DFT results

When TiIrCoAl [No. 216] (at 12 GPa) is calculated with HSE06 hybrid DFT, the lowest optical phonon at the zone centre (negative if imaginary) is 210.9 cm⁻¹.